Computed values

| Crystal | Symmetry | Case | Method | Remark | Result |
|---|---|---|---|---|---|
| zinc-blende ZnS | F-43m, No. 216 | migration of the gallium interstitial, path: the lowest for long-range travel, charge +3 | PBEsol | a rival form or path lies close; not checked against measurements | minimum eigenvalue of ΔP_ij = P_ij(saddle) − ⟨P_ij(ground state)⟩, averaged over orientations, P being the elastic dipole tensor (positive for expansion) -2.1 eV; middle principal value of the elastic dipole difference between the transition state and the orientational average of the ground state, positive for expansion 2.3 eV; ΔP_max, largest principal elastic dipole of the transition state after subtracting the orientation-averaged ground-state dipole (positive for dilatation of the crystal) 3.8 eV |
| bixbyite lanthanum(III) oxide | - | argon interstitial (Ar_i) | DD-RSH-CAM | the carriers may be the host's own; a lower state may be missing; a charge may not be stable; the guest may have taken a host atom's site; this method missed its lab check on levels | zero-phonon line for electron capture in charge state +1 4.91 eV; Franck-Condon shift d_FC for capture of an electron by a center of charge +1 2.29 eV; emission maximum assuming radiative electron capture by a center of charge +1 2.61 eV; emission FWHM at 300 K for electron capture in charge state +1 0.86 eV |
| orthorhombic molybdenum mononitride | Pnma, No. 62 | Ar bound to the Mo vacancy, Ar with 6 N and 8 Mo neighbors | r2SCAN+rVV10 on rescaled r2SCAN geometries | not checked against measurements; the small cell strains the interstitial, raising its energy | interstitial Ar–vacancy binding energy without zero-point correction (positive = attractive) 5.58 eV; energy released when the vacancy captures an interstitial Ar atom (positive if exothermic, with r²SCAN zero-point correction) 5.58 eV |
| fluorine interstitial (F_i) in amorphous In-Zn oxide with In:Zn = 1:3 | - | - | HSE06 (relaxed in HSE06) | a learned potential made the glass; not checked against measurements; a lower hop is often missed; one hop doesn't show how mobile it is | σ(E_a) over sites, lowest single hop of F, q = -1 0.37 eV |
| atomic N adsorbed on Co(0001), with a full layer of H in fcc hollows | - | coverage 1.19 per nm² | RPBE | not checked against measurements; at best metastable, as a reacted form is lower in r2SCAN+rVV10 | E_slab+ads − E_slab − E_ads,free -3.63 eV; adsorption energy referenced to half a gas-phase N2 molecule 1.44 eV |
| rutile tin(IV) oxide | P42/mnm, No. 136 | substitutional aluminum impurity at the tin site next to a substitutional indium impurity at the tin site (AlSn–InSn), charge -1, spin 1/2, about Cs symmetry, nucleus: Sn with 6 O at 2.01 to 2.18 Å, 2.18 Å from the atom with the most spin | HSE06 | the isotropic part lacks core polarization | principal ¹¹⁹Sn hyperfine coupling constant of smallest magnitude 121 MHz; ¹¹⁹Sn hyperfine A-tensor eigenvalue with the second-largest absolute value 125 MHz; tin-119 hyperfine tensor eigenvalue with the largest absolute value 144 MHz |
| HfZrO4 | Pc | Al on Hf's site next to N on O's site, polar orthorhombic phase, Hf and Zr in alternate (001) planes, charge -1, spin 1/2, on the O site with 2 Hf and 1 Zr at a mean 2.11 Å, about C1 symmetry, nucleus: O with 1 Hf at 2.02 Å and 2 Zr at 2.02 to 2.12 Å, 2.9 Å from the atom with the most spin | DD-PBE0 on HSE06 geometries | this charge is never the stable one | Fermi contact hyperfine coupling a_iso of ¹⁷O -6.97 MHz; ¹⁷O anisotropic hfi parameter (A∥ − a)/2 -2.79 MHz; ¹⁷O quadrupole coupling constant -0.96 MHz; ∫(ρ↑ − ρ↓) dV over the atom's Voronoi cell 0.017 electrons |
| Be substituted at the Ta position in non-crystalline TaB2 | - | site-averaged | PBEsol on r2SCAN geometries | not checked against measurements; a learned potential made the glass; some hops end in hardly any well; only 2 sites gave a value; sites were chosen for an easy hop of the host's atom | activation barrier for a jump into an adjacent vacant Ta site 0.52 eV |
| gas-phase ion-pair formation e⁻ + NbPhF4 → NbF4⁻ + Ph⁺ + e⁻ | - | - | B2GP-PLYP-D3(BJ)//ωB97X-D3(BJ) | not checked against measurements | 0 K thermochemical threshold energy 9.55 eV |
| Ga atom inserted into amorphous HfO2 | - | net charge 0, mean of per-cell minimum-energy sites | r2SCAN | a learned potential made the glass; charge or spin leaves the guest in some cells | Bader partial charge of gallium 0.52 e; N↑ − N↓ 1 μB |
| polar o-phase (Pca21) ZrO2 (001) film with 6 layers of metal ions and vacuum on both sides | - | c as the polar axis, (1×2) cell, adsorbates: 2 OH⁻ (positive face) and 2 H⁺ (negative face), defects per 53 Å² cell: 2 Sm_Zr and 1 V_O, dopant site: outermost cation layer at the negative polar face | LDA on r2SCAN+rVV10 geometries | the same calculation in r2SCAN+rVV10 missed its lab check; the doped film is only metastable with the dopants in the middle; includes a rearrangement of a face with the dopants in the middle | segregation energy relative to the film centre, negative if favourable -0.501 eV per Sm |
| hydroxylated monoclinic HfO2(-111) with 2.3 terminal OH and 2.3 bridging OH per nm², after 3.1 exchanges per nm² of OH for Cl | - | one impact of a neutral 50 eV Ar atom, normal incidence, aimed 0.1 Å from the highest Hf atom, on a line passing 1.87 Å from O at the top and 0.10 Å from Hf 1.0 Å below the top, slab at 0 K, depth measured below the host's highest atom, negative above it | r2SCAN molecular dynamics | the pseudopotentials make the closest collision's repulsion too high; the total energy wasn't well conserved; one trajectory, not a mean | projectile's kinetic energy 24.6 fs into the simulation 1.49 eV; projectile's kinetic energy 33.2 fs into the simulation 20.57 eV; projectile's kinetic energy 39.6 fs into the simulation 21.59 eV; projectile's kinetic energy 45.9 fs into the simulation 21.77 eV; projectile's kinetic energy 52.3 fs into the simulation 21.78 eV |
| a free-standing (001) film of 6 cation layers cut from monoclinic (P21/c) Hf0.5Zr0.5O2 | - | Hf and Zr in alternate planes, 2×1 cell, bare, doped with 2 Ga for Hf and 1 O vacancy per 53 Å² cell, dopants in the second cation layer at the face with the lower vacuum level before doping | r2SCAN on r2SCAN+rVV10 geometries | not checked against measurements; includes a lasting rearrangement of the host | Ga incorporation energy per Ga (β-Ga2O3 in, monoclinic HfO2 out) 0.604 eV per Ga; vacuum-level step of the doped film minus that of the undoped film (each as the originally higher-level face minus the other) -0.56 eV |
| alpha-quartz silicon(IV) oxide | P3221, No. 154 | substitutional hafnium impurity at the silicon site next to a substitutional phosphorus impurity at the silicon site (HfSi–PSi), charge 0, spin 1/2, about C1 symmetry, nucleus: O with 1 Si at 1.63 Å, 1 P at 1.73 Å and 1 Hf at 2.82 Å, 1.73 Å from the atom with the most spin | r2SCAN on HSE06 geometries | this charge is never the stable one; in a test radical the isotropic part was over 25% off the all-electron value | Fermi contact hyperfine coupling a_iso of ¹⁷O -168 MHz; ¹⁷O anisotropic hfi parameter (A∥ − a)/2 -28.0 MHz |
| ScF3(100) at its fivefold site | - | reaction Sc(tfac)* + F* + Htfac(g) → Sc(tfac)2* + HF(g) (tfac = trifluoroacetylacetonate) at a top Sc atom (originally bonded to 5 F), surface unit cell of 1.62 nm² | RPBE//r2SCAN+rVV10 | not checked against measurements; a state may be metastable; includes a rearrangement of the surface | reaction energy of the ligand's uptake 1.84 eV |
| a-InGaO (In:Ga = 2:1) | - | O atom (bonded to 3 In and 1 Ga; 3.52 Å from the defect) at interstitial H (charge -1; as a hydroxyl; nearest metals Ga at 2.5 Å, In at 2.7 Å, In at 2.8 Å, In at 3.0 Å and In at 3.1 Å) | r2SCAN | such values missed their lab check; a learned potential made the glass; it may ionize in a larger cell; metals trap two of the electrons, and in HSE06 such forms are almost never as stable as charge +1; includes a lasting rearrangement of the glass | C_Q (e²qQ/h) of ¹⁷O -3.36 MHz; electric field gradient asymmetry parameter 0.55 |
| gas-phase protolysis Ru(acac)2(CO)2 + HI → Ru(acac)I(CO)2 + Hacac | - | Hacac: acetylacetone (enol), acac: acetylacetonate | ωB97M-V//ωB97X-D3(BJ) (ωB97X-V for some structures) | - | Eckart κ(T) for the highest transition state at T = 100 °C 1; Eckart κ(T) for the highest transition state at T = 200 °C 1; Eckart κ(T) for the highest transition state at T = 300 °C 1; Eckart κ(T) for the highest transition state at T = 400 °C 1 |
| Si dangling bond with two Si and one O back bonds near the Si(001)/HfSiO4 interface | - | 0.7 Å into the Si from interface 1, the upper (001) face of Si against HfSiO4, total charge 0, reaction: Si-H + H′2 → Si-H′ + HH′ | r2SCAN+rVV10 | one path at one site in one model; the products have a lower arrangement; the same calculation in HSE06 missed its lab check | reverse barrier 1.98 eV; reaction energy, ΔE 0.17 eV |
| single Nb-for-Ti substitution 5.1 Å under the mixed Si–Ti termination of TiSi(210) | - | setting with a > c > b | rev-vdW-DF2 | - | vertical position of Nb above the clean surface's outermost atoms -5.13 Å; off-centre displacement of the niobium atom 0.01 Å; r(Nb–nearest Si) 2.57 Å; r(Nb–nearest Ti) 3.19 Å; net charge on niobium (Bader partitioning) 0.72 e; max. host atom displacement 0.03 Å |
| Ti substituted at the Ni position in non-crystalline Ni50Ta50 | - | site-averaged | r2SCAN | a learned potential made the glass | Bader partial charge of titanium 1.10 e; atoms-in-molecules (AIM) volume of Ti 10.1 Å^3; magnetic moment per Ti atom 0 μB; distance between Ti and the closest atom 2.36 Å |
| diamond-cubic Ge | Fd-3m | Au on Ge's site, at the measured lattice, charge +1, atom: Ge with 1 Au at 2.41 Å and 3 Ge at 2.44 Å, 2.4 Å from the defect | r2SCAN ΔSCF | such values missed their lab check; the ground state's spin is unsure; one k-point can split like atoms by about 0.3 eV | Ge 2p initial-state CLS vs. defect-free bulk -0.41 eV |
| zinc-blende ZnTe | - | substitutional silicon impurity at the tellurium site (SiTe), charge state -2, free-carrier scattering neglected, defect concentration 1 × 10²⁰ cm⁻³ | HSE06 (partly with r2SCAN force constants) + T-matrix and Boltzmann transport | the same calculation in r2SCAN missed its lab check on dopants that give free carriers; the defect's scattering is probably a little low; the change in the bonds probably reaches beyond the atoms calculated | lattice contribution to thermal conductivity at 300 K including boundary scattering with L_b = 20 nm 2.43 W/mK; lattice contribution to thermal conductivity at 300 K including boundary scattering with L_b = 100 nm 4.84 W/mK; lattice contribution to thermal conductivity at 300 K including boundary scattering with L_b = 1000 nm 9.55 W/mK |
| Sb_2 cluster on the clean W-terminated WC(0001) surface | - | most stable isomer lying flat on the surface | r2SCAN+rVV10 | - | r_min(Sb-Sb) within the cluster 3.27 Å; shortest bond length to surface W 2.72 Å; Σq_Bader over the cluster atoms -0.60 e; net spin magnetization of the cluster by Hirshfeld partitioning 0.0 μB; binding energy of the cluster to the surface, relative to the free cluster in the same frozen geometry (positive if bound) 7.85 eV |
| Si(100)-(2×1), with one H on each dimer atom | - | band of the bend of SiH bonded to three Si (2 modes per cell) at the reacting site after the step Si-H* + HfI4 → Si-HfI3* + HI, 1.2 nm² cell | r2SCAN+rVV10 | not checked against measurements; the product may have lower forms | infrared band strength per cell for out-of-plane polarisation 0.3 km/mol |